First-principles data

DFT (r2SCAN) gives neutral germanium on the titanium site in tetragonal TiNi6Ge [P4/mmm, #123] (supercell of 32 atoms) an average outward breathing displacement of the defect's nearest neighbours of -0.007 Å and a largest atomic shift in the host crystal of 0.037 Å.
DFT (r2SCAN) gives titanium replacing calcium in tetragonal CaPd6Bi [P4/mmm, #123] (site fraction 1/4) a N(E) within ~0.4 eV of E_F of 0.428 states/eV per atom.
DFT-PBEsol gives tin replacing aluminum in tetragonal Pt2CuAl [P4/mmm, #123] (site fraction 1/8) a N(E) within ~0.4 eV of E_F of 0.216 states/eV per atom.
DFT (LDA) gives a neutral As vacancy (site 4 of 6) in B8PAs6Sb [Cm] (32-atom cell) (remark: doubtful: the moment doesn't fit the electron count, so bands are partly filled on this k-mesh) a net μ_spin per cell of 0.770 μB and a maximum local spin moment of 0.051 μB.